Within PET-OMat-S (machine-learned potential), CuAl2-type Zr2Ni (+0.75% uniaxial strain parallel to [110]) is found to have a lowest optical phonon at the zone centre (negative if imaginary) of 101.9 cm⁻¹.
Within SevenNet-0+D3(BJ) (machine-learned potential), α-SeO2 (+2.25% shear deformation between [110] and [001]) is found to have a lowest optical phonon at the zone centre (negative if imaginary) of 30.17 cm⁻¹.
Within MACE-MPA-0 (machine-learned potential), tetragonal Mg2GeO4 [I-42m, no. 121] is found to have a lowest optical phonon at the zone centre (negative if imaginary) of 204.4 cm⁻¹.
rhombohedral Sc2Co3Ga [R-3m, no. 166] (at 2.5 gigapascals) was studied in CHGNet 0.3.0 (machine-learned potential), where its lowest optical phonon at the zone centre (negative if imaginary) equals 20.47 cm⁻¹.
Within DFT (r2SCAN), rhombohedral SrPd [R-3m, no. 166] (fixed SrCu cell) is found to have a lowest optical phonon at the zone centre (negative if imaginary) of 74.51 cm⁻¹.
Within DFT (PBEsol), hexagonal Ti4ZnInN2 [P-6m2, no. 187] (-1% uniaxial strain parallel to [1-100]) is found to have a lowest optical phonon at the zone centre (negative if imaginary) of 78.46 cm⁻¹.
tetragonal MgBeGe2P4 [I-4, no. 82] (fixed MgBeSn2P4 cell) was studied in DFT (r2SCAN), where its lowest optical phonon at the zone centre (negative if imaginary) equals 133.9 cm⁻¹, its mean electronic relative permittivity equals 9.850 and its long-wavelength refractive index (mean over directions) equals 3.139.
Within DFT (r2SCAN), rhombohedral NaLi2BiBr6 [R-3, no. 148] (under biaxial strain of +0.75% in the (0001) plane) is found to have a lowest optical phonon at the zone centre (negative if imaginary) of 44.65 cm⁻¹, a mean electronic relative permittivity of 3.514, a long-wavelength refractive index (mean over directions) of 1.875 and a birefringence (extraordinary less ordinary index) of -0.173.
eta-AuSn4 [Ccce, no. 68] (+1.6% uniaxial strain parallel to [001]) was studied in DFT (r2SCAN), where its lowest optical phonon at the zone centre (negative if imaginary) equals 30.42 cm⁻¹.
Within SevenNet-0 (machine-learned potential), tetragonal Hf2V2C3 [I4/mmm, no. 139] is found to have a lowest optical phonon at the zone centre (negative if imaginary) of 123.7 cm⁻¹.
orthorhombic Ba2PbO4 [Pbam, no. 55] was studied in hybrid DFT (HSE06), where its lowest optical phonon at the zone centre (negative if imaginary) equals 56.24 cm⁻¹.
trigonal AgSnGaF6 [P312, no. 149] was studied in DFT (PBEsol), where its lowest optical phonon at the zone centre (negative if imaginary) equals -32.95 cm⁻¹, its mean electronic relative permittivity equals 3.158, its long-wavelength refractive index (mean over directions) equals 1.777 and its birefringence (extraordinary less ordinary index) equals -0.019.